Simulation summary

β-AuSe in C2/m was studied in rev-vdW-DF2, where its density equals 9.80 g/cm³, its energy above competing phases equals -29 meV/atom and its states at Fermi level equals 0.12 per eV per atom.
ZrSnSe4 in Imm2 was studied in optB86b-vdW, where its density equals 5.58 g/cm³ and its energy above competing phases equals 38 meV/atom.
Within r2SCAN, scandium titanium nitride (Sc2TiN3) in Immm is found to have a density of 4.68 g/cm³, an energy above competing phases of 12 meV/atom, a cohesive energy of 6.61 eV/atom and a states at Fermi level of 0.24 per eV per atom.
(C4H4N2)(C2I2) in P-1 was studied in r²SCAN+rVV10, where its density equals 2.81 g/cm³, its energy above competing phases equals 530 meV/atom and its cohesive energy equals 4.55 eV/atom.
gold thorium fluoride (Au2ThF8) in P-1 was studied in r²SCAN+rVV10, where its density equals 7.96 g/cm³, its energy above competing phases equals 86 meV/atom and its cohesive energy equals 4.44 eV/atom.
Within r²SCAN+rVV10, S3 Sb1 Sc1 in Pnma is found to have a density of 3.80 g/cm³, an energy above competing phases of 1 meV/atom and a cohesive energy of 4.51 eV/atom.
Sr3Sc2Ge3O12 garnet was studied in r2SCAN, where its density equals 4.82 g/cm³, its energy above competing phases equals -44 meV/atom and its cohesive energy equals 5.86 eV/atom.
cesium copper oxide (CsCuO) in Cmcm was studied in r2SCAN, where its density equals 4.51 g/cm³, its energy above competing phases equals -56 meV/atom and its cohesive energy equals 3.54 eV/atom.
lutetium tungsten oxide (Lu6WO12) in R-3 was studied in r²SCAN+rVV10, where its density equals 9.77 g/cm³, its energy above competing phases equals -11 meV/atom and its cohesive energy equals 7.30 eV/atom.
Within r2SCAN, intermetallic Pr3Cu4Sn4 in Immm is found to have a density of 7.83 g/cm³, an energy above competing phases of -16 meV/atom and a states at Fermi level of 0.21 per eV per atom.
yttrium zirconium nitride (YZrN2) in R-3m was studied in r2SCAN, where its density equals 6.57 g/cm³, its energy above competing phases equals -7 meV/atom, its cohesive energy equals 6.82 eV/atom and its states at Fermi level equals 0.23 per eV per atom.
fluorite EuF2 was studied in r2SCAN, where its density equals 6.44 g/cm³, its energy above competing phases equals -78 meV/atom and its cohesive energy equals 5.40 eV/atom. As measured, EuF2 (Fm-3m) has a density of 6.495 g/cm³ (cubic).